Simulation summary

YPt3Si in P4mm
functional: revTPSS
mean atomic volume: 17.4 Å³/atom

BaRh6B4 in P6/mmm
functional: r2SCAN
mean atomic volume: 14.4 Å³/atom

Ca2CuIn3 in Cm
functional: r2SCAN
mean atomic volume: 24.7 Å³/atom

Ba2InTaO6 in Fm-3m
functional: r2SCAN
mean atomic volume: 14.3 Å³/atom